Computed values

scalar-relativistic LDA gives a single gas-phase pair of neutral Co atoms (lowest state identified, atoms colliding head-on, vs. initial relative kinetic energy) (remark: not checked against measurements) a distance of closest approach (at 1 eV) of 1.450 Å, a distance of closest approach (at 3 eV) of 1.397 Å, a distance of closest approach (at 10 eV) of 1.274 Å, a distance of closest approach (at 30 eV) of 1.116 Å, a distance of closest approach (at 100 eV) of 0.908 Å and a distance of closest approach (at 300 eV) of 0.710 Å.
scalar-relativistic Hartree-Fock gives a free pair of neutral aluminum and osmium atoms (lowest state identified, atoms colliding head-on, vs. initial relative kinetic energy) (remark: not checked against measurements; lacks spin-orbit coupling, which matters here) a distance of closest approach (at 1 eV) of 1.968 Å, a distance of closest approach (at 3 eV) of 1.802 Å, a distance of closest approach (at 10 eV) of 1.572 Å, a distance of closest approach (at 30 eV) of 1.315 Å and a distance of closest approach (at 100 eV) of 1.033 Å.
scalar-relativistic Hartree-Fock predicts that a free pair of neutral lithium and osmium atoms (lowest state identified, atoms colliding head-on, vs. initial relative kinetic energy) (remark: not checked against measurements; lacks spin-orbit coupling, which matters here) has a distance of closest approach (at 1 eV) of 1.881 Å, a distance of closest approach (at 3 eV) of 1.609 Å, a distance of closest approach (at 10 eV) of 1.273 Å, a distance of closest approach (at 30 eV) of 1.002 Å and a distance of closest approach (at 100 eV) of 0.745 Å.
scalar-relativistic PBE0 predicts that a free pair of neutral helium and calcium atoms (lowest state identified, atoms colliding head-on, vs. initial relative kinetic energy) (remark: not checked against measurements) has a distance of closest approach (at 1 eV) of 1.872 Å, a distance of closest approach (at 3 eV) of 1.495 Å, a distance of closest approach (at 10 eV) of 1.164 Å, a distance of closest approach (at 30 eV) of 0.856 Å, a distance of closest approach (at 100 eV) of 0.557 Å and a distance of closest approach (at 300 eV) of 0.3666 Å.
scalar-relativistic PBE0 gives an isolated pair of neutral Os atoms (lowest electronic state found, head-on collision, by centre-of-mass energy) (remark: not checked against measurements; lacks spin-orbit coupling, which matters here) a distance of closest approach (at 1 eV) of 1.734 Å, a distance of closest approach (at 3 eV) of 1.684 Å, a distance of closest approach (at 10 eV) of 1.577 Å, a distance of closest approach (at 30 eV) of 1.421 Å and a distance of closest approach (at 100 eV) of 1.207 Å.
scalar-relativistic ωB97M-V predicts that an isolated pair of neutral Li and As atoms (lowest electronic state found, head-on collision, by centre-of-mass energy) (remark: not checked against measurements) has a distance of closest approach (at 1000 eV) of 0.275 Å and a distance of closest approach (at 3000 eV) of 0.1635 Å.
scalar-relativistic LDA gives a free pair of neutral barium and hafnium atoms (lowest state identified, atoms colliding head-on, vs. initial relative kinetic energy) (remark: not checked against measurements; lacks spin-orbit coupling, which matters here) a distance of closest approach (at 1 eV) of 2.137 Å, a distance of closest approach (at 3 eV) of 2.021 Å, a distance of closest approach (at 10 eV) of 1.810 Å, a distance of closest approach (at 30 eV) of 1.558 Å, a distance of closest approach (at 100 eV) of 1.264 Å and a distance of closest approach (at 300 eV) of 1.001 Å.
scalar-relativistic PBE0 predicts that a free pair of neutral antimony and rhenium atoms (lowest state identified, atoms colliding head-on, vs. initial relative kinetic energy) (remark: not checked against measurements; lacks spin-orbit coupling, which matters here) has a distance of closest approach (at 1 eV) of 2.006 Å, a distance of closest approach (at 3 eV) of 1.919 Å, a distance of closest approach (at 10 eV) of 1.756 Å, a distance of closest approach (at 30 eV) of 1.543 Å and a distance of closest approach (at 100 eV) of 1.254 Å.